Simulation summary

- TlBiMo2O6 (Pmm2, no. 25), under biaxial strain of -1.5% in the (100) plane: DFT-LDA density of states N(E) averaged over approximately EF ± 0.2 eV 0.306 states/eV per atom
- PdHgPb4 (I422), -2% uniaxial strain along [001]: WC density of states N(E) averaged over approximately EF ± 0.2 eV 0.406 states/eV per atom
- Zn3Pt3Si2 (Pmmm, no. 47): DFT-LDA density of states N(E) averaged over approximately EF ± 0.2 eV 0.281 states/eV per atom
- TaRuO4 (Cmmm): DFT-LDA density of states N(E) averaged over approximately EF ± 0.2 eV 0.638 states/eV per atom
- Ga4N3As (P3m1): r2SCAN+D4 density of states N(E) averaged over approximately EF ± 0.2 eV 0.118 states/eV per atom
- Zr3Hf (Pm-3m, no. 221): r2SCAN meta-GGA density of states N(E) averaged over approximately EF ± 0.2 eV 1.394 states/eV per atom, average band velocity magnitude at EF 4.508 10⁵ m/s
- TaVRe (Imma, no. 74), under uniaxial strain of +1% in the [001] direction: r2SCAN meta-GGA density of states N(E) averaged over approximately EF ± 0.2 eV 0.791 states/eV per atom
- Ag2PbSnS4 (C2/m, no. 12), under uniaxial strain of +1.6% in the [100] direction: PBE+D3 density of states N(E) averaged over approximately EF ± 0.2 eV 0.218 states/eV per atom